dehydrated a-SiO2 (strained, exposed Si sites, 1.4 free OH nm⁻²), surface O atom (bonded to Si, and to Hf of the adsorbate; 0.3 Å below the adsorbate-free surface's top heavy atom; one of 2 alike) beside reacted Hf(OMe)4 (split into C3H9HfO3 (on O and Si) and CH3O (on Si)), areal coverage of 0.69 per square nanometer | r2SCAN ΔSCF on r2SCAN+rVV10 geometries (remark: its lab check passed, but had no case like this; one small patch, and a learned potential made the glass; the surface is metastable, as it has a lower form; other products may be lower) | BE(O 1s) relative to E_vac of the surface prior to adsorption (single-line experimental calibration): 536.27 eV | binding energy offset of the oxygen 1s photoemission peak from the substrate's own peak: -1.90 eV | initial-state contribution to the O 1s core-level shift relative to the substrate peak: -1.40 eV | final-state term of ΔE_B(O 1s) relative to the substrate peak: -0.50 eV
(-111)-oriented monoclinic HfO2 after surface hydroxylation (2.3 × 10¹⁴ terminal and 2.3 × 10¹⁴ bridging OH groups/cm²), O atom (bonded to C) of intact adsorbed CO, areal coverage of 0.76 per square nanometer | PBEsol ΔSCF on r2SCAN+rVV10 geometries (remark: its lab check passed, but had no case like this; less sure, as electrons probably drifted into a level that the hole pulls down) | BE(O 1s) relative to E_vac of the surface prior to adsorption (single-line experimental calibration): 540.32 eV | binding energy offset of the oxygen 1s photoemission peak from the substrate's own peak: 4.97 eV